First-principles data

Q: What does r2SCAN with half a core hole give for an O atom (neighbours Zn at 1.83 Å (which has 3 O), Ga at 1.88 Å (4 O), In at 2.08 Å (4 O); 3.21 Å from the defect) at an O vacancy (charge +2; the missing O was bonded to 2 In and 1 Zn; nearest metals Zn at 2.4 Å, Zn at 2.8 Å, In at 2.9 Å, Ga at 3.9 Å and Zn at 4.0 Å) in a-InGaZnO4 at a low density of 4.75 g/cm³ (remark: such values missed their lab check; a learned potential made the glass; includes a lasting rearrangement of the glass)?
A: The shift of the onset of the O K-edge absorption (relative to the same atom without the defect) is -0.26 eV and the shift of the centroid of the O K-edge absorption (relative to the same atom without the defect) is 0.04 eV.